## Co₅Te₆ (101̄1) (R3̄, No. 148), 16.2 Å film
DFT-LDA results
work function Φ: 4.74 eV

## RhPt₈Pd₂ (100) (C2/m, No. 12), 6.8 Å film
HSE12s results
work function Φ: 5.07 eV

## RuAl₃ (100) (P4₂/mnm, No. 136), 9.7 Å film
r²SCAN results
work function Φ: 4.09 eV

## IrCu₃ (112̄0) (R3̄m, No. 166), 3.9 Å film
r²SCAN+SOC results
work function Φ: 4.46 eV